orthorhombic barium copper cobalt selenide BaCu2CoSe4 [#40] / r²SCAN / phonon free energy Fph(50 K): 24 meV atom⁻¹ / phonon free energy Fph(100 K): 18 meV atom⁻¹ / phonon free energy Fph(200 K): -6 meV atom⁻¹ / phonon free energy Fph(298 K): -42 meV atom⁻¹ / phonon free energy Fph(600 K): -196 meV atom⁻¹ / phonon free energy Fph(1000 K): -460 meV atom⁻¹